First-principles data

Formula  Method  d(Ta_ads–N_surf), shortest [Å]  Nearest-neighbour distance from adsorbate Ta to surface Ta [Å]  d(Cl_ads–Ta_surf), shortest [Å]  r_max(Ta–Cl), adsorbate-internal bonds [Å]  d(Ta–N) in the adsorbate [Å]  r_max(N–H), adsorbate-internal bonds [Å]
adsorbed Ta(NH₃)Cl₃ on ε-TaN(101̄1) (N termination)  rev-vdW-DF2  2.10  2.60  2.56  2.73  2.32  1.03